With GGA-PBE, we obtain for Pb substituting for Al (6-fold site) in Al3S4 in I41/amd (1 in 12) (remark: doubtful: it includes the strain energy of another functional's geometry) a substitution energy of 1.61 eV.

Calculations on the Sb(Te) defect in WHfSe₂Te₂ in P6̄m2, No. 187 (1 in every 8 substituted) with PBE+D3(BJ) yield a substitution energy of 0.42 eV.

With LDA, we obtain for the In(Sn) defect (site 2 of 2) in tin carbide SnC in P6₃mc, No. 186 (1 in every 16 substituted) (remark: doubtful: it includes the strain energy of another functional's geometry) a substitution energy of 1.15 eV.

With PET-OMat-S (machine-learned potential), we obtain for the Te(Br) defect in a sheet of Ca₂CuO₂Br₂ (1 in every 8 substituted) a substitution energy of 2.62 eV.

Calculations on the Sn(Al) defect (site 2 of 4) in Al₄Se₃S in P3m1, No. 156 (1 in every 16 substituted) with PET-OMat-S+D3(BJ) (machine-learned potential) yield a substitution energy of 1.24 eV.

Calculations on the B(C) defect (site 3 of 5) in SnSi₄C₅ in R3m, No. 160 (1 in every 20 substituted) with PET-MAD-S 1.6 (machine-learned potential) yield a substitution energy of 1.05 eV.

Calculations on the Ge(Al) defect (next to 8 Al, 1 Nb and 3 Ti) in Ti-Nb-Al compound TiNbAl₆ in C2/m, No. 12 (1 in every 18 substituted) with r2SCAN+D3(BJ) yield a substitution energy of 0.13 eV.

With MACE-MPA-0 (machine-learned potential), we obtain for Sn substituting for As (3-fold site) in ReFeAs in P-62m (1 in 9) a substitution energy of 1.30 eV.

With vdW-DF-C09, we obtain for the S(P) defect (site 1 of 2) in Ga₃PSb₂ in P3m1, No. 156 (1 in every 6 substituted) (remark: doubtful: it includes the strain energy of another functional's geometry) a substitution energy of -0.33 eV.

With SCAN, we obtain for Ti substituting for Hf in HfZr2S6 in P-3m1 (1 in 4) (remark: doubtful: it includes the strain energy of another functional's geometry) a substitution energy of 1.05 eV.

Calculations on the S(Se) defect (site 2 of 3) in Cd₄Se₃Te in Cm, No. 8 (1 in every 12 substituted) with LDA (remark: doubtful: it includes the strain energy of another functional's geometry) yield a substitution energy of -0.20 eV.

With PET-OMat-S+D3(BJ) (machine-learned potential), we obtain for the Ge(As) defect in RbKAs₂F₁₂ in P1̄, No. 2 (1 in every 4 substituted) a substitution energy of 0.96 eV.

With GGA-PBE, we obtain for the Ge(Al) defect (next to 6 Al, 2 Ta and 4 Ti) in Ti-Ta-Al compound TiTaAl₂ in P2/m, No. 10 (1 in every 18 substituted) a substitution energy of -0.17 eV.

Calculations on the P(S) defect in wurtzite ZnS (1 in every 18 substituted) with r²SCAN yield a substitution energy of 2.72 eV.

Calculations on the Li(Na) defect in cubic antiperovskite Na₃OCl (1 in every 24 substituted) with MACE-MPA-0+D3(BJ) (machine-learned potential) yield a substitution energy of -0.48 eV.

Calculations on the Se(As) defect in cubic SiAs₂ (1 in every 16 substituted) with PBE+D3(BJ) (remark: doubtful: it includes the strain energy of another functional's geometry) yield a substitution energy of -0.10 eV.

Calculations on the Zn(Al) defect in scandium aluminum arsenide ScAlAs₂ in R3̄m, No. 166 (1 in every 7 substituted) with GGA-PBE yield a substitution energy of 0.66 eV.

Calculations on the Pb(La) defect in LaCuOSe in P4/nmm, No. 129 (1 in every 8 substituted) with RPBE (remark: doubtful: it includes the strain energy of another functional's geometry) yield a substitution energy of 5.50 eV.

Calculations on the Mn(W) defect in tungsten titanium silicide WTiSi₂ in P6̄m2, No. 187 (1 in every 9 substituted) with GGA-PBE yield a substitution energy of -0.39 eV.

Calculations on the Au(Pt) defect (12-fold site) in platinum mercury phosphide Pt₅HgP in P4/mmm, No. 123 (1 in every 20 substituted) with MACE-MPA-0 (machine-learned potential) yield a substitution energy of 0.16 eV.

With AM05, we obtain for the S(Br) defect in B1 LiBr (1 in every 16 substituted) a substitution energy of 2.98 eV.

Calculations on the Bi(Ge) defect (next to 4 Ge) in Si₃Ge₅ in P4̄3m, No. 215 (1 in every 20 substituted) with GGA-PBE yield a substitution energy of 1.36 eV.

Calculations on Pb substituting for In in InGaAsBi in R3m (1 in 7) with r2SCAN+rVV10 yield a substitution energy of 1.11 eV.

With MACE-MPA-0 (machine-learned potential), we obtain for the Ge(C) defect (next to 6 Ta) in tantalum titanium carbide Ta₂TiC₃ in P3̄m1, No. 164 (1 in every 12 substituted) a substitution energy of 4.08 eV.

With LDA, we obtain for the Zn(Al) defect in chalcopyrite CuAlTe₂ (1 in every 8 substituted) (remark: doubtful: it includes the strain energy of another functional's geometry) a substitution energy of 0.48 eV.

With GGA-PBE, we obtain for the S(N) defect (site 3 of 4) in Mg₂GeSiN₄ in Pc, No. 7 (1 in every 16 substituted) (remark: doubtful) a substitution energy of 3.20 eV.

Calculations on the As(Si) defect in Ge₃Si in P3m1, No. 156 (1 in every 9 substituted) with GGA-PBEsol yield a substitution energy of 0.42 eV.

With LDA, we obtain for Te substituting for Se (next to 3 W) in TaWS3Se in P3m1 (1 in 6) (remark: doubtful: it includes the strain energy of another functional's geometry) a substitution energy of 0.89 eV.

Calculations on the In(Ga) defect in Ti-Ga compound Ti₂Ga in P6₃/mmc, No. 194 (1 in every 12 substituted) with LDA yield a substitution energy of 1.01 eV.

With PBE+D3(BJ), we obtain for the Hf(Zr) defect in Zr₂TiSnN₄Cl₄ in Fmm2, No. 42 (1 in every 6 substituted) (remark: doubtful) a substitution energy of -0.11 eV.

Calculations on the P(Te) defect (site 5 of 7) in WMo₃SeTe₇ in P3m1, No. 156 (1 in every 28 substituted) with SevenNet-0 (machine-learned potential) (remark: doubtful: it includes the strain energy of another functional's geometry) yield a substitution energy of -0.10 eV.

Calculations on Sb substituting for Ge in PbGe in F-43m (1 in 16) with rev-vdW-DF2 yield a substitution energy of -0.13 eV.